clean (-111)-oriented monoclinic ZrO2 surface, surface Zr atom (bonded to 6 O, and to F of the adsorbate; 0.9 Å below the adsorbate-free surface's top heavy atom; one of 3 alike) beside reacted WF6 (split into F5W (on O and Zr) and F (on Zr)), adsorbed at an areal density of 0.75/nm² by PBEsol ΔSCF on r2SCAN+rVV10 geometries (remark: its lab check passed, but had no case like this; its calibration, in a metal, may not carry over; other products may be lower; less sure for a transition metal in a compound) → Zr 3d5/2 binding energy (referenced to the vacuum level of the adsorbate-free surface, calibrated to one measured line) 186.67 eV
amorphous SiO2 surface with Si-CH3 species at an areal density of 4.1 nm⁻², Zr atom (bonded to 4 Cl, and to 2 O of the surface) of intact adsorbed ZrCl4, adsorbed at an areal density of 0.69/nm² by HSE06 ΔSCF on r2SCAN+rVV10 geometries (remark: its lab check passed, but had no case like this; one small patch, and a learned potential made the glass; its calibration, in a metal, may not carry over; at best metastable, as a reacted form is lower; less sure for a transition metal in a compound) → Zr 3d5/2 binding energy (referenced to the vacuum level of the adsorbate-free surface, calibrated to one measured line) 187.41 eV
amorphous InGaZnO4 bearing 6.9 OH groups per square nanometer, Zr atom (in C11H24N3Zr; bonded to 3 N and 5 C, and to O of the surface) of reacted ZrCp(NMe2)3 (turned into C11H24N3Zr (with H from the slab, on Ga and O)), adsorbed at an areal density of 0.86/nm² by r2SCAN ΔSCF on r2SCAN+rVV10 geometries (remark: its lab check passed, but had no case like this; one small patch, and a learned potential made the glass; the surface is metastable, as it has a lower form; its calibration, in a metal, may not carry over; other products may be lower; less sure for a transition metal in a compound) → Zr 3d5/2 binding energy (referenced to the vacuum level of the adsorbate-free surface, calibrated to one measured line) 186.51 eV